{"formula": "iPrOH adsorbed on fluorinated α-Al2O3(0001), with 15.3 bridging F per nm²", "case": "0.73 intact molecules per nm²", "xc": "RPBE-D3//r²SCAN+rVV10", "remark": "not checked against measurements", "adsorption energy (negative if bound) [eV]": -0.28}
{"formula": "atomic F adsorbed on α-cristobalite SiO2(101) with 4.9 Cl per nm²", "case": "adsorbate loading of 0.61 per nm²", "xc": "r²SCAN+rVV10", "remark": "not checked against measurements; at best metastable, as a reacted form is lower in r2SCAN+rVV10", "adsorption energy (negative if bound) [eV]": -0.66, "adsorption energy (against half a free F2 molecule) [eV]": 0.21}
{"formula": "WCl5 adsorbed on Si(100)-(2×1), with one H on each dimer atom", "case": "coverage 0.85 per nm², intact", "xc": "r²SCAN+rVV10", "remark": "not checked against measurements", "adsorption energy (negative if bound) [eV]": -0.77}
{"formula": "SiF4 on freestanding 1L-WSe2", "case": "0.66 intact molecules per nm²", "xc": "RPBE-D3//r²SCAN+rVV10", "remark": "not checked against measurements", "adsorption energy (negative if bound) [eV]": -0.25}
{"formula": "MeCpH adsorbed on bare Cu(111)", "case": "coverage 1.14 per nm², intact", "xc": "rev-vdW-DF2", "remark": "the same calculation in r2SCAN+rVV10 missed its lab check", "adsorption energy (negative if bound) [eV]": -0.71}
{"formula": "TiCl4 on bare θ-TaN(0001) with an Ta outermost layer", "case": "1.12 intact molecules per nm²", "xc": "rev-vdW-DF2", "remark": "the same calculation in r2SCAN+rVV10 missed its lab check; partly dissociated, with a bond stretched by over 18%; the surface is metastable, as it has a lower form; at best metastable, as a reacted form is lower in r2SCAN+rVV10", "adsorption energy (negative if bound) [eV]": -3.87}
{"formula": "Cl atom adsorbed on the W(110) surface", "xc": "optB88-vdW//rev-vdW-DF2", "remark": "the same calculation in rev-vdW-DF2 missed its lab check", "adsorption energy (negative if bound) [eV]": -4.19, "formation energy (against HCl(g) and H2(g)) [eV]": -1.98}
{"formula": "MoBr3 adsorbed on the Mo(110) surface precovered with 8.0 × 10^14 O atoms/cm²", "case": "A = 1.12 nm²", "xc": "RPBE//rev-vdW-DF2", "remark": "the same calculation in rev-vdW-DF2 missed its lab check on clean surfaces; the layer rearranges into a higher form than its reference, and a lower one may exist", "adsorption energy (negative if bound) [eV]": -2.34}
{"formula": "Co(CO)4 adsorbed on Si-terminated CoSi2(111) precovered with 16.1 Si per nm²", "case": "1.12 nm² cell", "xc": "rev-vdW-DF2", "remark": "this method missed its lab check on clean surfaces", "adsorption energy (negative if bound) [eV]": -1.64, "change in adsorption energy from the clean surface (positive if weaker) [eV]": 0.25}
{"formula": "atomic N adsorbed on bare wurtzite ZnO(10-10)", "case": "adsorbate loading of 0.75 per nm²", "xc": "r²SCAN+rVV10", "remark": "not checked against measurements; a bond of the surface opens", "adsorption energy (negative if bound) [eV]": -1.86, "adsorption energy (against half a free N2 molecule) [eV]": 2.94}
{"formula": "Hf(NMe2)4 adsorbed on bare monoclinic HfO2(-111)", "case": "0.76 intact molecules per nm²", "xc": "RPA@PBEsol//r²SCAN+rVV10", "remark": "not checked against measurements", "adsorption energy (negative if bound) [eV]": -3.56}
{"formula": "CHF3 on an unpassivated Ge(100) wafer surface, p(2×2) with buckled dimers", "case": "0.78 intact molecules per nm²", "xc": "RPBE-D3//r²SCAN+rVV10", "remark": "the same calculation in r2SCAN+rVV10 missed its lab check", "adsorption energy (negative if bound) [eV]": -0.15}
{"formula": "RuCp2 adsorbed on Ru(0001), with a quarter layer of O in hcp hollows (2×2)", "case": "0.99 intact molecules per nm²", "xc": "rev-vdW-DF2", "remark": "not checked against measurements", "adsorption energy (negative if bound) [eV]": -0.86}
{"formula": "benzene adsorbed on amorphous Si2N2O with 1.7 NH2, 3.4 OH and 3.4 NH per nm²", "case": "0.85 intact molecules per nm²", "xc": "rev-vdW-DF2//r²SCAN+rVV10", "remark": "not checked against measurements; one small patch, and a learned potential made the glass; the surface is metastable, as it has a lower form", "adsorption energy (negative if bound) [eV]": -0.44}
{"formula": "ZnMe2 adsorbed on β-Si3N4(0001) with 6.0 NH2 and 6.0 NH per nm²", "case": "0.67 intact molecules per nm²", "xc": "rev-vdW-DF2//r²SCAN+rVV10", "remark": "not checked against measurements", "adsorption energy (negative if bound) [eV]": -0.39}
{"formula": "H2O on TiN(111) covered by a full layer of O at the positions the next N atoms would take", "case": "1.08 intact molecules per nm²", "xc": "RPA@PBEsol//r²SCAN+rVV10", "remark": "not checked against measurements; an idealized termination", "adsorption energy (negative if bound) [eV]": -0.13}
{"formula": "CO on CHC-precovered Rh(111) (4.0 CHC/nm²)", "case": "A = 1.01 nm²", "xc": "rev-vdW-DF2", "remark": "this method missed its lab check on clean surfaces; the surface itself rearranges", "adsorption energy (negative if bound) [eV]": -2.26, "change in adsorption energy from the clean surface (positive if weaker) [eV]": -0.16}
{"formula": "SiHCl3 adsorbed on Si-terminated tetragonal MoSi2(112) precovered with 16.9 F per nm²", "case": "1.24 nm² cell", "xc": "rev-vdW-DF2", "remark": "this method missed its lab check on clean surfaces; the surface itself rearranges; may include a further rebuilding of the surface", "adsorption energy (negative if bound) [eV]": -0.37, "change in adsorption energy from the clean surface (positive if weaker) [eV]": 0.03}
{"formula": "adsorption system of CH3 on hydroxylated TiO2(001) (anatase), 4.7 terminal OH nm^-2", "case": "0.78 intact molecules per nm²", "xc": "RPBE-D3//r²SCAN+rVV10", "remark": "not checked against measurements; a self-trapped state could be lower; the gap nearly closes, so it's sensitive to the cell and method; the real surface's reconstruction is left out", "adsorption energy (negative if bound) [eV]": -1.32}